Calculated properties

When ThCo$_{2}$Sn (Fm-3m, no. 225) is calculated with r2SCAN meta-GGA, the theoretical band gap E$_{g}$ is 0.00 eV.

We ran r2SCAN+rVV10 on Sr$_{16}$Ge$_{3}$As$_{2}$Te$_{7}$ (P1, no. 1) and found that its theoretical band gap E$_{g}$ is 1.10 eV.

When Ba$_{3}$GaN$_{3}$ (P6$_{3}$/m, no. 176) is calculated with HSE06 hybrid DFT, the theoretical band gap E$_{g}$ is 1.17 eV.

When ordered Ge$_{0.75}$Si$_{0.25}$ (P-4m2, no. 115) is calculated with r2SCAN meta-GGA, the theoretical band gap E$_{g}$ is 0.56 eV.